{"compound": "gas-phase fragmentation [MoCl3(NH2)]⁺ → [MoCl3]⁺ + NH2", "method": "ωB97M-V//ωB97X-D3(BJ)", "remark": "not checked against measurements", "D(0 K) [eV]": 3.97}
{"compound": "gas-phase fragmentation of the loose ion–neutral complex TiF3(NH3)⁻ to F⁻ + TiF2(NH3)", "method": "ωB97M-V//ωB97X-D3(BJ)", "remark": "not checked against measurements; a ground state's spin is unsure; spin-contaminated", "D(0 K) [eV]": 3.04}
{"compound": "the gas-phase dissociation Si(GeH3)(OMe)3⁺ → Si(OMe)3⁺ + GeH3", "method": "ωB97M-V//ωB97X-D3(BJ)", "remark": "not checked against measurements", "D(0 K) [eV]": 0.78}
{"compound": "gas-phase dissociation Al(nPr)Cl2⁺ → Al(nPr)Cl⁺ + Cl", "method": "ωB97M-V//ωB97X-D3(BJ)", "remark": "not checked against measurements", "D(0 K) [eV]": 2.25}
{"compound": "gas-phase dissociation LaHEt2⁺ (rearranged) → LaHEt⁺ + C2H5", "method": "ωB97M-V//ωB97X-D3(BJ)", "remark": "not checked against measurements", "D(0 K) [eV]": 0.84}
{"compound": "the gas-phase dissociation CF3CH2OH⁺ → CF2CH2OH + F⁺", "system": "parent molecule: 2,2,2-trifluoroethanol", "method": "ωB97M-V//ωB97X-D3(BJ)", "remark": "not checked against measurements", "D(0 K) [eV]": 11.94}
{"compound": "gas-phase dissociation InHEt2⁻ → InHEt + C2H5⁻", "method": "ωB97M-V//ωB97X-D3(BJ)", "remark": "not checked against measurements", "D(0 K) [eV]": 3.07}
{"compound": "gas-phase dissociation GeCl(NMe2)2⁺ → GeCl(NMe2) + NMe2⁺", "method": "ωB97M-V//ωB97X-D3(BJ)", "remark": "not checked against measurements; a ground state's spin is unsure; the ion is taken intact, though it has a lower isomer", "D(0 K) [eV]": 3.23}
{"compound": "cleavage of free TaH2F2⁺ into TaH2F and F with the charge retained on the F fragment", "method": "ωB97M-V//ωB97X-D3(BJ)", "remark": "not checked against measurements", "D(0 K) [eV]": 16.02}
{"compound": "fragmentation of gaseous NH⁺ to N⁺ and neutral H", "method": "ωB97M-V//ωB97X-D3(BJ)", "remark": "not checked against measurements; a ground state's spin is unsure", "D(0 K) [eV]": 4.54}
{"compound": "gas-phase dissociation RhCp(OH2)⁺ → Rh(OH2) + Cp⁺", "method": "ωB97M-V//ωB97X-D3(BJ)", "remark": "not checked against measurements; a ground state's spin is unsure", "D(0 K) [eV]": 5.76}
{"compound": "cleavage of free TiFCl2⁺ into TiCl2 and F with the charge retained on the F fragment", "method": "ωB97M-V//ωB97X-D3(BJ)", "remark": "not checked against measurements", "D(0 K) [eV]": 14.11}
{"compound": "breakup of the free negative ion ZnHCl⁻ into ZnH and Cl⁻ fragments", "method": "ωB97M-V//ωB97X-D3(BJ)", "remark": "not checked against measurements", "D(0 K) [eV]": 1.31}
{"compound": "breakup of the free negative ion GeHFCl2⁻ into GeFCl2 and H⁻ fragments", "method": "ωB97M-V//ωB97X-D3(BJ)", "remark": "not checked against measurements", "D(0 K) [eV]": 3.91}
{"compound": "gas-phase dissociation V(O)Me⁻ → VMe⁻ + O", "method": "ωB97M-V//ωB97X-D3(BJ)", "remark": "not checked against measurements; unsure, as CCSD(T) disagrees", "D(0 K) [eV]": 6.76}
{"compound": "gas-phase dissociation Ta(NtBu)H3⁻ → Ta(NtBu)H2⁻ + H", "method": "ωB97M-V//ωB97X-D3(BJ)", "remark": "not checked against measurements; a ground state's spin is unsure", "D(0 K) [eV]": 3.35}
{"compound": "O loss from CrO2F⁺ to give CrOF⁺ in the gas phase", "method": "ωB97M-V//ωB97X-D3(BJ)", "remark": "not checked against measurements; unsure, as CCSD(T) disagrees; the double hybrid and the other functionals disagree", "D(0 K) [eV]": 2.43}
{"compound": "gas-phase dissociation BH2(NHMe)⁺ → BH2 + NHMe⁺ (rearranged)", "method": "ωB97M-V//ωB97X-D3(BJ)", "remark": "not checked against measurements", "D(0 K) [eV]": 2.12}
{"compound": "the gas-phase dissociation B(CH2SiMe3)Cl2⁻ → B(CH2SiMe3)Cl⁻ + Cl", "method": "ωB97M-V//ωB97X-D3(BJ)", "remark": "not checked against measurements; the ion is at best metastable", "D(0 K) [eV]": 4.49}
{"compound": "the gas-phase dissociation ScMe2(OH)⁺ → ScMe2⁺ + OH", "method": "ωB97M-V//ωB97X-D3(BJ)", "remark": "not checked against measurements", "D(0 K) [eV]": 3.37}
{"compound": "cleavage of free ClO3⁺ into ClO2 and O with the charge retained on the O fragment", "method": "ωB97M-V//ωB97X-D3(BJ)", "remark": "not checked against measurements", "D(0 K) [eV]": 4.25}
{"compound": "the gas-phase dissociation c-C4HF7⁻ (much stretched) → C4HF6⁻ (SMILES F[C]1C(F)C(F)(F)C1(F)F) + F", "system": "parent molecule: heptafluorocyclobutane", "method": "ωB97M-V//ωB97X-D3(BJ)", "remark": "not checked against measurements", "D(0 K) [eV]": 2.59}
{"compound": "breakup of the free negative ion Zr(SiH3)Cl3⁻ into Zr(SiH3)Cl2 and Cl⁻ fragments", "method": "ωB97M-V//ωB97X-D3(BJ)", "remark": "not checked against measurements", "D(0 K) [eV]": 3.40}
{"compound": "dissociation of SbOCl2⁻ into SbCl2⁻ and O in the gas phase", "method": "ωB97M-V//ωB97X-D3(BJ)", "remark": "not checked against measurements; a ground state's spin is unsure", "D(0 K) [eV]": 5.08}